Task: estimate the hybrid DFT (HSE06) result for K3Li2ZnF8 (space group C2/m).
Answer: calculated least direct gap 2.56 eV

Task: estimate the hybrid DFT (HSE06) result for Cs2GeI2Cl4 (space group I4/mmm).
Answer: calculated least direct gap 1.62 eV, calculated band gap with spin-orbit coupling 1.37 eV and calculated least direct gap with spin-orbit coupling 1.37 eV